DFT results

splitting of surface-bound TaI5 into adsorbed TaI4 and one iodine adatom on the silicon-terminated (10-12) face of TaSi2 precovered with 13.8 hydrogen atoms per square nanometer, simulation cell of 1.53 nm² in the surface plane
functional: rev-vdW-DF2
remark: the surface itself rearranges; the layer rearranges into a higher form than its reference, and a lower one may exist
Ta-I distance in the transition state (breaking bond): 3.81 Å
magnitude of the transition state's imaginary frequency (rigid slab): 28 cm-1
net Bader charge on the adsorbate in the transition state: -0.25 e
zero-point correction to the forward barrier: 0.00 eV